First-principles data

crystal & space group & functional & remark & mean distance from the Sn site to its 6 nearest neighbours [Å] \\
\hline
SnTiI8 & P2 & PBE+D3(BJ) & - & 2.906 \\
Ge3SnO8 & C2/m, No. 12 & r2SCAN meta-GGA & - & 2.034 \\
HfSn3O8 & P2/m, No. 10 & GGA-PBE & - & 2.088 \\
Sn3TeSSe4 & Cm & GGA-PBEsol & - & 2.731 \\
HfZrSn2O8 & C2/m, No. 12 & GGA-PBE & - & 2.102 \\
HfSnTi2O8 & P2, No. 3 & GGA-PBEsol & - & 2.057 \\
SnPtS2Se2 & P2/m, No. 10 & PBE+D3(BJ) & - & 2.629 \\
SnS (stannous sulfide) & P6_3mc, No. 186 & rev-vdW-DF2 & doubtful & 3.028 \\
Sn3SiO8 & C2/m, No. 12 & GGA-PBE & - & 2.083 \\
Sn6S3SeTe2 & C2/m, No. 12 & r2SCAN meta-GGA & - & 3.033 \\
H2CdSnO4 & Pm & GGA-PBEsol & - & 2.101 \\
SnPtS4 & P2/m, No. 10 & PBE+D3(BJ) & - & 2.570 \\
SnW3Se6Te2 & Pm, No. 6 & PBE+D3(BJ) & - & 2.750 \\
TaSn3Se5Te3 & Pm & PBE+D3(BJ) & - & 2.955 \\
Pb3SnTi2O9 & Pm & GGA-PBEsol & - & 2.059 \\